crystal; symmetry; functional; result
Ag3SnBr2F6; C2/m; r²SCAN; "field gradient Vzz (Sn) 4.16 ×10²¹ V/m²; field gradient's asymmetry (Sn) 0.61; field gradient Vzz (Br) 24.9 ×10²¹ V/m²; field gradient's asymmetry (Br) 0.40; quadrupole coupling size (Br) 186 MHz; highest NQR line (Br) 95.2 MHz"
Y8C4Bi; #12; r²SCAN; "field gradient Vzz (Bi) 25.0 ×10²¹ V/m²; field gradient's asymmetry (Bi) 0.09; quadrupole coupling size (Bi) 255 MHz; highest NQR line (Bi) 42.5 MHz"